First-principles data

r2SCAN meta-GGA run on Hf₃TaGaSi [#5], (101̄) surface finished: E_surf = 2.41 J m-2